{"formula": "a-Si3N4 slab terminated by NH2 (4.3 nm⁻²) and NH (4.3 nm⁻²)", "case": "reaction [C2H5S2]* + Ru(tmm)(CO)3 → [C2H5S2]Ru(tmm)(CO)2* + CO (Ru(tmm)(CO)3 = tricarbonyl(trimethylenemethane)ruthenium) at a full inhibitor layer of 1,2-ethanedithiol (bound by ethanedithiol + NH2* → C2H5S2* + NH3; 3.4 per nm²), supercell area of 1.16 nm²", "xc": "HSE06-D3(BJ)//r2SCAN+rVV10", "remark": "not checked against measurements; an unconfirmed saddle; its edge-sharing tetrahedra may be unusually reactive; one patch of a glass that a learned potential made; the reference layer relaxed to a lower form; the slab has a lower form", "saddle-point energy relative to the isolated reactants [eV]": 1.13}
{"formula": "pristine TiN(100)", "case": "tricarbonyl(trimethylenemethane)ruthenium adsorbed on a full inhibitor layer of phenol (bound by phenol → C6H5O* + ½ H2; 5.6 per nm²), 1.78 nm² surface unit cell, gas-phase pressure of 10 Pa", "xc": "transition-state theory on optB88-vdW//r2SCAN+rVV10", "remark": "not checked against measurements; with estimated vibrations", "log10 of the equilibrium fractional coverage by the intact molecule at 250 °C, ignoring reactions": -9.4}
{"formula": "H-terminated Co(0001) with one H atom in every fcc hollow", "case": "reaction Ru(tmm)(CO)3 → Ru(tmm)(CO)2* + CO* (Ru(tmm)(CO)3 = tricarbonyl(trimethylenemethane)ruthenium), 0.84 nm² surface unit cell, gas-phase pressure of 10 Pa", "xc": "transition-state theory on optB88-vdW//r2SCAN+rVV10", "remark": "r2SCAN+rVV10 missed its lab check on sticking probabilities; a lower path may exist; another reaction may be faster", "Arrhenius activation energy referenced to the adsorbed state at 250 °C [eV]": 2.08, "log10(k/s⁻¹) from the adsorbed state at 250 °C": -8.9, "log10 k_r (reverse reaction, k_r in s⁻¹) at 250 °C": -1.4, "log10 of the site-normalized forward reaction rate in s⁻¹ at 250 °C, treating the reaction as irreversible": -16.9}
{"formula": "wurtzite CoO(0001) with 5.7 bridging OH per nm² (a model of cobalt's native oxide)", "case": "reaction Si(nPr)(OMe)3 → Si(nPr)(OMe)2* + OMe* (Si(nPr)(OMe)3 = trimethoxy(propyl)silane), 1.40 nm² cell", "xc": "r2SCAN+rVV10", "partial charge of the reacting Co atom at the transition state from Bader analysis [e]": 1.33, "partial charge of the reacting Si atom at the transition state from Bader analysis [e]": 3.22}
{"formula": "bare Ru(0001)", "case": "reaction [C8H17O3P]H* + HfCp(NMe2)3 → [C8H17O3P]Hf(C5H5)(NMe2)2* + HNMe2 (HfCp(NMe2)3 = (cyclopentadienyl)tris(dimethylamido)hafnium) at a full inhibitor layer of octylphosphonic acid (bound by OctPO3H2 → PC8H18O3* + ½ H2; 5.7 per nm²), less one molecule per cell,, 1.57 nm² cell, gas at 10 Pa", "xc": "transition-state theory on rev-vdW-DF2//r2SCAN+rVV10", "remark": "not checked against measurements; from a constrained structure, not a true saddle; the reference layer relaxed to a lower form; with estimated vibrations", "Arrhenius activation energy referenced to the adsorbed state at 250 °C [eV]": 7.19, "log10(k/s⁻¹) from the adsorbed state at 250 °C": -60.9, "base-10 logarithm of the reactive sticking coefficient, 250 °C": -74.8}
{"formula": "clean copper (111) surface", "case": "reaction Ru(dmpd)2 → Ru(dmpd)* + dmpd* (Ru(dmpd)2 = bis(2,4-dimethylpentadienyl)ruthenium), 1.48 nm² surface unit cell, gas-phase pressure of 10 Pa", "xc": "transition-state theory on r2SCAN+rVV10", "remark": "this method missed its lab check on sticking probabilities; from a constrained structure, not a true saddle; with estimated vibrations", "log10(A / s⁻¹) for the reaction from the adsorbed state at 250 °C": 12.6, "log10(k/s⁻¹) from the adsorbed state at 250 °C": -0.6}
{"formula": "H-terminated Si(100)-(2×1), one H per surface dimer atom", "case": "reaction MoOCl4 → MoOCl3* + Cl* (opening one of the surface's Si-Si bonds), supercell area of 1.18 nm²", "xc": "optB88-vdW//r2SCAN+rVV10", "remark": "r2SCAN+rVV10 missed its lab check on barriers; a higher saddle may lie on the way; a spin crossing wasn't calculated; an electron probably moves on adsorption; an unconfirmed saddle; its electronic state is in doubt; the path was followed in a higher electronic state", "E_a from the adsorbed state [eV]": 1.14}
{"formula": "amorphous HfO2 with 6.7 OH per nm²", "case": "reaction O-H* + GaMe3 → O-GaMe2* + CH4 (GaMe3 = trimethylgallium) at a full inhibitor layer of aniline (bound by aniline + OH* → C6H6N* + H2O; 4.2 per nm²), 1.19 nm² cell", "xc": "rev-vdW-DF2//r2SCAN+rVV10", "remark": "not checked against measurements; one patch of a glass that a learned potential made", "saddle-point energy relative to the isolated reactants [eV]": 1.02, "E_a from the adsorbed state [eV]": 1.48, "change in transition-state energy on inhibition, inhibited minus uninhibited, most favourable site on each surface [eV]": 1.45, "reaction energy before product desorption, relative to the separated reactants [eV]": -0.88, "reaction energy to the fully separated products, referenced to the separated reactants [eV]": -0.76}